crystal  space group  method  result
Zr3N2O3  Cmc21, #36  HSE06@PBE  calculated lowest direct band-gap energy E_dir 4.348 eV
Be2C  Fm-3m  GW (G0W0@LDA)  calculated electronic band gap 2.09 eV